Calculated properties

rev-vdW-DF2//r²SCAN+rVV10 predicts that the reaction Ru(EtCp)2 → Ru(EtCp)* + EtCp* (Ru(EtCp)2 = bis(ethylcyclopentadienyl)ruthenium) at a full inhibitor layer of 3-hexyne (bound by hexyne → C6H9* + ½ H2; 2.7 per nm²) on bare (111) face of copper (slab cell with a surface area of 1.48 nm²) (remark: not checked against measurements; a surface atom is drawn up, over an unknown barrier; from a constrained structure, not a true saddle) has an apparent activation energy relative to the separated reactants of 3.17 eV, a surface reaction barrier starting from the adsorbed state of 3.74 eV and an inhibitor-induced shift in transition-state energy (inhibited minus uninhibited surface, each at its best site) of 3.07 eV.
rev-vdW-DF2//r²SCAN+rVV10 gives the reaction O-[C3H9Si]* + SiH(NMe2)3 → O-SiH(NMe2)2* + [C3H9Si]NMe2 (SiH(NMe2)3 = tris(dimethylamino)silane) at a full inhibitor layer of (dimethylamino)trimethylsilane (bound by SiMe3(NMe2) + H* → SiC3H9* + C2H7N; 2.8 per nm²) on amorphous SiO2 with 4.1 OH per nm² (1.45 nm² cell) (remark: not checked against measurements; one patch of a glass that a learned potential made; the slab has a lower form) an apparent activation energy relative to the separated reactants of 2.23 eV, a surface reaction barrier starting from the adsorbed state of 2.78 eV, a reaction energy before product desorption, relative to the separated reactants of 1.78 eV and a ΔEr for non-interacting reactants going to non-interacting products of 0.04 eV.
PBE0-D3(BJ) on r²SCAN+rVV10 geometries gives the reaction Si-C + H2S → Si-SH + H-C of one molecule with one Si-C bond in hydrogenated amorphous silicon carbonitride (SiCN:H) with 39% H (modelled as Si36N22C28H54) (at one 1.92 Å bond picked for a low transition state, with the attacked Si bonded to 2 N and 2 C, and the leaving C to 1 H and 3 Si at angles of 93°, 102° and 146° to the bond) (remark: barely checked against measurements; the glass is a bond-switching model; probably about 0.2 eV too low, to judge by coupled cluster on molecules; a higher saddle may lie on the way) a reaction barrier measured from the free molecule and the empty glass of 0.60 eV and a transition-state energy above the molecule's lowest state beside the bond of 1.12 eV.
optB88-vdW//r²SCAN+rVV10 predicts that the reaction O-H* + Hf(NMe2)4 → O-Hf(NMe2)3* + HNMe2 (Hf(NMe2)4 = tetrakis(dimethylamido)hafnium) at a full inhibitor layer of trimethoxy(propyl)silane (bound by Si(nPr)(OMe)3 + H* → SiC5H13O2* + CH4O; 2.0 per nm²), less one molecule per cell, on a-TiO2 slab with 4.1 surface OH per nm² (slab cell with a surface area of 1.46 nm²) (remark: not checked against measurements; from a constrained structure, not a true saddle; one patch of a glass that a learned potential made) has an apparent activation energy relative to the separated reactants of -1.13 eV, a surface reaction barrier starting from the adsorbed state of 0.13 eV and an inhibitor-induced shift in transition-state energy (inhibited minus uninhibited surface, each at its best site) of 1.04 eV.
r²SCAN+rVV10 predicts that the reaction Hf(NO3)4 → HfN4O12* (with its ring open) at a full inhibitor layer of acetic acid (bound by AcOH → C2H3O2* + ½ H2; 7.6 per nm²), less one molecule per cell, on bare (0001) face of ruthenium (slab cell with a surface area of 1.57 nm²) (remark: not checked against measurements; the top may be a constrained point on the way into the layer) has an apparent activation energy relative to the separated reactants of -0.42 eV.
rev-vdW-DF2//r²SCAN+rVV10 predicts that the reaction N-H* + HfCl4 → N-HfCl3* + HCl at a full inhibitor layer of pivalic acid (bound by tBuCOOH + NH2* → C5H9O2* + NH3; 3.4 per nm²), less one molecule per cell, on amorphous Si3N4 with 4.3 NH2 and 4.3 NH per nm² (1.16 nm² cell) (remark: not checked against measurements; from a constrained structure, not a true saddle; its edge-sharing tetrahedra may be unusually reactive; one patch of a glass that a learned potential made; the slab has a lower form; the true top may be higher) has an apparent activation energy relative to the separated reactants of 0.76 eV, a surface reaction barrier starting from the adsorbed state of 1.80 eV and an inhibitor-induced shift in transition-state energy (inhibited minus uninhibited surface, each at its best site) of 1.83 eV.
rev-vdW-DF2//r²SCAN+rVV10 predicts that the reaction [C5H14NSi]* + SiH2I2 → I* + [C5H14NSi]SiH2I* at a full inhibitor layer of (dimethylamino)trimethylsilane (bound by SiMe3(NMe2) → SiC5H14N* + ½ H2; 2.0 per nm²) on bare (110) face of tungsten (slab cell with a surface area of 1.48 nm²) (remark: not checked against measurements) has an apparent activation energy relative to the separated reactants of 0.21 eV and a surface reaction barrier starting from the adsorbed state of 0.60 eV.
r²SCAN+rVV10 gives the reaction O-[C3H9Si]* + MoOF4 → O-MoOF3* + [C3H9Si]F at a full inhibitor layer of (dimethylamino)trimethylsilane (bound by SiMe3(NMe2) + H* → SiC3H9* + C2H7N; 2.7 per nm²) on a-Al2O3 slab with 7.2 surface OH per nm² (slab cell with a surface area of 1.11 nm²) (remark: not checked against measurements; an unconfirmed saddle; one patch of a glass that a learned potential made; the slab has a lower form) an apparent activation energy relative to the separated reactants of 0.09 eV and a surface reaction barrier starting from the adsorbed state of 0.90 eV.
rev-vdW-DF2//r²SCAN+rVV10 gives the reaction [C4H7O]* + Mo(NtBu)2(NMe2)2 → NMe2* + [C4H7O]Mo(NtBu)2(NMe2)* (Mo(NtBu)2(NMe2)2 = bis(tert-butylimido)bis(dimethylamido)molybdenum) at a full inhibitor layer of butanal (bound by butanal → C4H7O* + ½ H2; 5.9 per nm²) on bare (110) face of molybdenum (slab cell with a surface area of 1.54 nm²) (remark: not checked against measurements; a structure isn't fully relaxed; from a constrained structure, not a true saddle) an apparent activation energy relative to the separated reactants of 5.77 eV and a surface reaction barrier starting from the adsorbed state of 6.38 eV.
r²SCAN on r²SCAN+rVV10 geometries predicts that the reaction Si-H + HF → Si-F + H2 of one molecule with one Si-H bond in amorphous hydrogenated silicon nitride (SiN:H) with 20 atomic percent hydrogen (simulation cell Si44N62H26) (3 typical bonds, averaged) (remark: barely checked against measurements; the glass is a bond-switching model; probably about 0.2 eV too low, to judge by coupled cluster on molecules) has a reaction barrier measured from the free molecule and the empty glass of 1.41 eV and a transition-state energy above the molecule's lowest state beside the bond of 1.76 eV.
rev-vdW-DF2//r²SCAN+rVV10 gives the reaction HfCl4 → HfCl3* + Cl* at a full inhibitor layer of bis(dimethylamino)dimethylsilane (bound by SiMe2(NMe2)2 + H* → SiC4H12N* + C2H7N; 1.9 per nm²), less one molecule per cell, on disordered RuO2 on Ru(0001) with an OH density of 3.8 nm⁻² (ruthenium native-oxide model) (slab cell with a surface area of 1.57 nm²) (remark: not checked against measurements; its electronic state is in doubt; one patch of a glass that a learned potential made) an apparent activation energy relative to the separated reactants of -1.70 eV, a surface reaction barrier starting from the adsorbed state of 0.03 eV, an inhibitor-induced shift in transition-state energy (inhibited minus uninhibited surface, each at its best site) of -0.06 eV and a reaction energy before product desorption, relative to the separated reactants of -2.63 eV.
ωB97M-V//r²SCAN+rVV10 gives the reaction O-H* + SiMe2(nBu)(NMe2) → O-SiMe2(nBu)* + HNMe2 (SiMe2(nBu)(NMe2) = butyl(dimethylamino)dimethylsilane) on a-HfO2 slab with 6.7 surface OH per nm² (slab cell with a surface area of 1.19 nm²) (remark: r2SCAN+rVV10 missed its lab check on barriers; one patch of a glass that a learned potential made) an apparent activation energy relative to the separated reactants of -0.35 eV.
ωB97M-V//r²SCAN+rVV10 predicts that the reaction [C5H7O2]* + Ru(tmm)(CO)3 → [C5H7O2]Ru(tmm)(CO)2* + CO (Ru(tmm)(CO)3 = tricarbonyl(trimethylenemethane)ruthenium) at a full inhibitor layer of acetylacetone (enol) (bound by Hacac + OH* → C5H7O2* + H2O; 3.0 per nm²) on hydroxylated m-ZrO2(-111) surface (4.5 bridging OH/nm²) (slab cell with a surface area of 1.33 nm²) (remark: not checked against measurements; from a constrained structure, not a true saddle) has an apparent activation energy relative to the separated reactants of 4.58 eV and a surface reaction barrier starting from the adsorbed state of 5.11 eV.
optB88-vdW//r²SCAN+rVV10 gives the reaction [C4H9S]* + MoCl5 → Cl* + [C4H9S]MoCl4 at a full inhibitor layer of butanethiol (bound by BuSH → C4H9S* + ½ H2; 5.6 per nm²), less one molecule per cell, on clean TiN(100) (slab cell with a surface area of 1.78 nm²) (remark: not checked against measurements; from a constrained structure, not a true saddle; the reference layer relaxed to a lower form; the top may be a constrained point on the way into the layer) an apparent activation energy relative to the separated reactants of -0.39 eV.
PBE0-D3(BJ) on r²SCAN+rVV10 geometries gives the reaction B-C + H2 → B-H + H-C of one molecule with one B-C bond in SiBCN (amorphous, 8 at% H, model formula Si28B24N54C8H10) (lowest located in a site search for this bond type) (remark: barely checked against measurements; the glass is a bond-switching model; this glass's gap and easiest reactions may be those of defects; probably about 0.2 eV too low, to judge by coupled cluster on molecules) a reaction barrier measured from the free molecule and the empty glass of 0.30 eV.
r²SCAN+rVV10 predicts that the reaction Si-O + HF → Si-F + H-O of one molecule with one Si-O bond in porous OSG (SiCOH) network of composition Si27C18O45H54 with three Si atoms for every two methyl groups (one bond chosen for a low TS, 1.64 Å long, coordination 3 O + 1 C at the attacked Si and 2 Si at the leaving O, angle at that O 128°) (remark: barely checked against measurements; the glass is a bond-switching model; probably about 0.2 eV too low, to judge by coupled cluster on molecules) has a reaction barrier measured from the free molecule and the empty glass of 0.62 eV and a transition-state energy above the molecule's lowest state beside the bond of 1.01 eV.